Computed values

formula & space group & system & functional & result \\
\hline
FHK & C2/m & - & rev-vdW-DF2 & atomic volume 18 Å3/atom \\
NaHf2N3 & P-3m1 & +1% biaxial strain in the (0001) plane, other dimensions held & PET-MAD-S 1.6 (machine-learned potential) & strain energy per atom 3.788 meV atom⁻¹; half-trace of the in-plane stress tensor (compression negative) 4.809 GPa \\